First-principles data

Q: What does r²SCAN+rVV10 give for a-Si–Sr–O–N (32.2 at.% Si, 5.7 at.% Sr, 45.9 at.% O and 16.1 at.% N) (remark: a learned potential made the glass)?
A: The mass density is 2.796 g/cm³, the Young's modulus E is 98.4 GPa, the average cation coordination number is 4.44, the mean nearest-neighbour bond distance is 1.901 angstrom and the formation energy is -2.48 eV atom⁻¹.